According to optB88-vdW//r2SCAN+rVV10, the reaction [C2H5O]* + Hf(NMe2)4 → NMe2* + [C2H5O]Hf(NMe2)3 (Hf(NMe2)4 = tetrakis(dimethylamido)hafnium) at a full inhibitor layer of ethanol (bound by EtOH → C2H5O* + ½ H2; 5.4 per nm²) on pristine Co(0001) (simulation cell cross-section 1.47 nm²) (remark: not checked against measurements) has a final-state energy with products adsorbed, relative to reactants at infinite separation of -0.33 eV.
According to HSE06-D3(BJ)//r2SCAN+rVV10, the reaction N-H* + MoCl5 → N-MoCl4* + HCl at a full inhibitor layer of pivalic acid (bound by tBuCOOH + NH2* → C5H9O2* + NH3; 3.4 per nm²), less one molecule per cell, on amorphous Si3N4 surface with 4.3 NH2 nm⁻² and 4.3 NH nm⁻² (simulation cell cross-section 1.16 nm²) (remark: not checked against measurements; its edge-sharing tetrahedra may be unusually reactive; one patch of a glass that a learned potential made; the slab has a lower form) has an energy of the separated products relative to the separated reactants of -0.17 eV.
At the r2SCAN+rVV10//rev-vdW-DF2 level, cyclo[CH2CH2CHCHCH]* → CpH* + H* on Rh(211) (remark: not checked against measurements; the slab's lower magnetic state isn't used) shows an energy of reaction with all species adsorbed separately of -0.52 eV.
At the RPBE//rev-vdW-DF2 level, the reaction Al(CH3)3* + MoF6* → Al(CH3)3F* + MoF5* on Mo(110) (remark: this method puts whole depositions too far uphill; an adsorbed state has a lower form, perhaps behind a barrier) shows an energy of reaction with all species adsorbed separately of -1.65 eV.
According to rev-vdW-DF2, *CH3CH → *CH2CH + *H on the Ni/Si-terminated NiSi(111) facet (remark: not checked against measurements) has an energy of reaction with all species adsorbed separately of -0.65 eV.
According to r2SCAN+rVV10, the reaction O-SiH2I* + OH → O-SiH2(OH)* + I (ligand's substitution by a radical; following O-H* + SiH2I2 → O-SiH2I* + HI; the grafted Si is bonded to one O of the surface) on α-cristobalite SiO2(101) with 4.9 single Si-OH groups per nm² (periodic surface cell, 1.63 nm²) (remark: not checked against measurements) has an overall reaction energy, from separated reactants to separated products of -2.07 eV, a reaction energy at the most stable site found, from separated reactants to separated products of -2.30 eV, an energy change from separated reactants to products still adsorbed on the surface of -2.31 eV and a desorption energy E_des (gaseous product) of 0.24 eV.
At the RPBE//rev-vdW-DF2 level, the elementary step *CH3CH2C → *CH3CHC + *H over Sc/Si-terminated ScSi(010) (lattice parameters ordered c < a < b) (remark: not checked against measurements; the program warned about an electronic state) shows an energy of reaction with all species adsorbed separately of 0.02 eV.
According to RPBE//rev-vdW-DF2, *CH3C(C)C(CH)CH3 → *CH3C(C)C(C)CH3 + *H over Ru(10-11) (remark: not checked against measurements) has an energy of reaction with all species adsorbed separately of -0.47 eV.
According to RPBE//rev-vdW-DF2, the reaction Al(iPr-amd)(C2H5)2* → Al(iPr-amd)(C2H5)* + C2H5* on Al/Ni-terminated NiAl(110) (iPr-amd: N,N'-diisopropylacetamidinate) (remark: this method puts whole depositions too far uphill) has an energy of reaction with all species adsorbed separately of 0.29 eV.
According to rev-vdW-DF2, *CH3C(O)CH2O → *CH3C(CH2)O + *O over Cu(111) (remark: not checked against measurements) has an energy of reaction with all species adsorbed separately of 0.24 eV.
At the r2SCAN+rVV10//rev-vdW-DF2 level, the reaction SiFCH3* → CH3* + SiF* on Ir(111) (remark: not checked against measurements) shows an energy of reaction with all species adsorbed separately of -0.24 eV.
According to RPBE//rev-vdW-DF2, *CH3N → *CH2N + *H on the Al/Rh-terminated RhAl(110) facet (remark: not checked against measurements) has an energy of reaction with all species adsorbed separately of 0.20 eV.
According to HSE06-D3(BJ)//r2SCAN+rVV10, the reaction NH3(g) → NH2* + H* (dissociative adsorption) at facing atoms of two dimer rows (bare Si and bare Si) on clean silicon (001) surface with the 2×1 reconstruction (slab area 2.36 nm² per cell) (remark: not checked against measurements; the path was followed in a higher electronic state) has an E_rxn of the product vs. separated reactants of -2.06 eV.
According to r2SCAN+rVV10//rev-vdW-DF2, the elementary step SiCH2CHCH2* → CH2CHCH2* + Si* on the Si-terminated (111) surface of NiSi2 (remark: not checked against measurements) has an energy of reaction with all species adsorbed separately of 0.05 eV.
According to r2SCAN+rVV10//rev-vdW-DF2, CH3NH2* → CH3* + NH2* on Co/Si-terminated CoSi2(110) (remark: not checked against measurements) has an energy of reaction with all species adsorbed separately of -0.86 eV.
At the HSE06-D3(BJ)//r2SCAN+rVV10 level, the reaction O-H* + HfCl4 → O-HfCl3* + HCl at a full inhibitor layer of butanethiol (bound by BuSH + OH* → C4H9S* + H2O; 4.1 per nm²), less one molecule per cell, on a-MoO3 surface (4.1 OH nm⁻²) representing the native oxide of molybdenum (simulation cell cross-section 1.46 nm²) (remark: not checked against measurements; one patch of a glass that a learned potential made; the separated products may be too high) shows an energy of the separated products relative to the separated reactants of -0.17 eV.
According to optB88-vdW//r2SCAN+rVV10, the reaction O-H* + Hf(NMe2)4 → O-Hf(NMe2)3* + HNMe2 (Hf(NMe2)4 = tetrakis(dimethylamido)hafnium) at a full inhibitor layer of acetic acid (bound by AcOH + OH* → C2H3O2* + H2O; 3.9 per nm²), less one molecule per cell, on a-Ta2O5 (4.7 OH/nm²) (simulation cell cross-section 1.27 nm²) (remark: not checked against measurements; one patch of a glass that a learned potential made; the separated products may be too high; the slab has a lower form) has an energy of the separated products relative to the separated reactants of -1.89 eV.
At the rev-vdW-DF2 level, CH2NC* → CH2* + CN* on Al/Ir-terminated IrAl(110) (remark: not checked against measurements) shows an energy of reaction with all species adsorbed separately of 0.10 eV.
According to rev-vdW-DF2//r2SCAN+rVV10, the reaction [S]* + Mo(NMe2)4 → NMe2* + [S]Mo(NMe2)3* (Mo(NMe2)4 = tetrakis(dimethylamido)molybdenum) at a full inhibitor layer of butanethiol (bound by BuSH → C4H9* + S* + ½ H2; 2.7 per nm²) on pristine W(110) (simulation cell cross-section 1.48 nm²) (remark: not checked against measurements) has a final-state energy with products adsorbed, relative to reactants at infinite separation of -0.56 eV and an energy of the separated products relative to the separated reactants of 1.62 eV.
According to r2SCAN+rVV10, the reaction CH3* + H* → CH4(g) (recombinative desorption) at two neighbouring top atoms (Ga-CH3 and Ga-H) on otherwise hydrogen-passivated GaN(0001) with an in-plane strain of +1.5% (0.75 ML H coverage, 1.08 nm² surface cell) (remark: not checked against measurements) has a ΔE_rxn (separated products) of 2.09 eV, a reaction energy to the adsorbed products, before desorption of 1.95 eV and a desorption energy E_des (gaseous product) of 0.15 eV.
At the rev-vdW-DF2 level, *Ti(NH)Br4 → *Ti(NH)Br3 + *Br on the N/Ti-terminated TiN(100) facet (remark: this method puts whole depositions too far uphill) shows an energy of reaction with all species adsorbed separately of -0.89 eV.
At the r2SCAN on r2SCAN+rVV10 geometries level, the reaction Al-O + NH3 → Al-NH2 + H-O of one molecule with one Al-O bond in non-crystalline Al2O3 (lowest value found among bonds of this type) (remark: the same calculation in r2SCAN+rVV10 missed its lab check on reaction energies; a learned potential made the glass; the search is unsure in glasses with a metal; the attacked bond doesn't fully break) shows a reaction energy relative to the gas-phase molecule and the pristine glass (negative = exothermic) of 0.03 eV.
According to HSE06-D3(BJ)//r2SCAN+rVV10, the etch step (*Ge)GeCl3 → *GeCl + GeCl2(g) (GeCl2 leaving; once the site has reacted with 2 HCl) on Ge(100)-(2×1), with one Cl on each dimer atom (1.28 nm² cell) (remark: not checked against measurements; includes the strain of a crowded layer) has a reaction energy to the adsorbed products, before desorption of 0.19 eV.
At the optB88-vdW//rev-vdW-DF2 level, the decomposition of adsorbed HI to adsorbed atomic H and I on silicon-terminated IrSi(011) (b < a < c axis convention) (remark: not checked against measurements) shows an energy of reaction with all species adsorbed separately of -1.33 eV.
At the RPBE//rev-vdW-DF2 level, loss of one I atom from adsorbed SiI2 to the surface, forming SiI* and I*, on Si-terminated TiSi2 (C54) (111) (remark: not checked against measurements) shows an energy of reaction with all species adsorbed separately of -0.08 eV.
At the optB88-vdW//r2SCAN+rVV10 level, the reaction O-H* + RuO4 → O-RuO3(OH)* on native copper oxide modeled as Cu2O(100) with 5.6 bridging OH nm⁻² (simulation cell cross-section 1.43 nm²) (remark: not checked against measurements) shows a final-state energy with products adsorbed, relative to reactants at infinite separation of -1.34 eV.
According to HSE06-D3(BJ)//r2SCAN+rVV10, the reaction PH2(tBu) → C4H10P* + H* (by P-H scission, with the H going to the surface's O; PH2(tBu) = (tert-butyl)phosphine) on a-HfO2 (6.7 OH/nm²) (simulation cell cross-section 1.19 nm²) (remark: not checked against measurements; one patch of a glass that a learned potential made; other bonds change too) has a ΔE, separated reactants → adsorbed products, annealed surface of -0.44 eV.
According to r2SCAN+rVV10//rev-vdW-DF2, *CH3C(CH2)NCCHN → *CH3C(CH)NCCHN + *H on the Al/Co-terminated CoAl(110) facet (remark: not checked against measurements; the energy of spin polarization is rev-vdW-DF2's; the slab's lower magnetic state isn't used) has an energy of reaction with all species adsorbed separately of -0.44 eV.
According to RPBE//rev-vdW-DF2, oxygen transfer from adsorbed MoO2Cl to the Si-terminated (10-11) surface of hexagonal MoSi2 to form adsorbed MoOCl (remark: this method puts whole depositions too far uphill) has an energy of reaction with all species adsorbed separately of 0.08 eV.
According to rev-vdW-DF2 on r2SCAN+rVV10 geometries, the reaction Hf-O + H2O → Hf-OH + H-O of one molecule with one Hf-O bond in non-crystalline HfAl2O5 (at one 3.89 Å bond picked for a low transition state and for a low product, with the attacked Hf bonded to 6 O, and the leaving O to 1 Al and 2 Hf at angles of 64°, 67° and 134° to the bond) (remark: the same calculation in r2SCAN+rVV10 missed its lab check on reaction energies; a learned potential made the glass; other bonds change too; the search is unsure in glasses with a metal; the molecule falls apart with next to no barrier; the attacked bond doesn't fully break; counted from a lower form of the glass) has a reaction energy relative to the gas-phase molecule and the pristine glass (negative = exothermic) of -1.27 eV.
According to optB88-vdW//rev-vdW-DF2, dissociation of adsorbed Al(CH3)3Cl into Al(CH3)3* and Cl* on Al-terminated θ-CuAl2(001) (remark: this method puts whole depositions too far uphill) has an energy of reaction with all species adsorbed separately of -0.13 eV.
At the rev-vdW-DF2 level, the reaction H2O* → OH* + H* on Ni(111) (remark: not checked against measurements) shows an energy of reaction with all species adsorbed separately of -0.47 eV.